rVV10 predicts that a neutral Hg-on-Te antisite (Hg_Te) (site 6 of 6) in CdHg5Te6 (space group P1) (24 atoms per supercell, pure elements as reference) (remark: doubtful: it includes the strain energy of another functional's geometry) has a formation energy of 1.11 eV.
r²SCAN predicts that As on the P site (As_P) (site 1 of 6) in InAlP2 (space group Cm) (substituted fraction x = 1/18) has a substitution energy of 0.13 eV.
r²SCAN0 gives a neutral Cd-on-Zn antisite (Cd_Zn) (site 2 of 2) in MgCdZnSe3 (space group P3m1) (cell size N_atoms = 48) a calculated widest gap near the Fermi level of 3.029 eV and a calculated gap between filled and empty levels of 3.029 eV.
HSE06 gives ScNi2Cu4 (space group I4/mmm) a density of states within about 0.2 eV of the Fermi level of 0.356 states/eV per atom.